r²SCAN predicts that CdZn2In2O6 [R3m, No. 160] (+3% biaxial strain in the (11-20) plane) (remark: doubtful: two programs disagree under PBEsol) has a total energy per atom referenced to zero strain of 13.55 meV per atom.

PBEsol predicts that Ba2Tl2O5 [Ima2, No. 46] (-2.4% biaxial strain in the (001) plane) has a total energy per atom referenced to zero strain of 9.107 meV per atom and a mean in-plane stress (negative in compression) of -3.411 GPa.

r2SCAN+D4 gives CsRb5Au2Br4 [C2/m, No. 12] (-1% biaxial strain in the (001) plane) a total energy per atom referenced to zero strain of 0.397 meV per atom and a mean in-plane stress (negative in compression) of -0.151 GPa.

PET-MAD-S 1.6 (machine-learned potential) predicts that ZnTlAlSe3Te [P1, No. 1] (-1% biaxial strain in the (001) plane) has a total energy per atom referenced to zero strain of 1.102 meV per atom and a mean in-plane stress (negative in compression) of -0.632 GPa.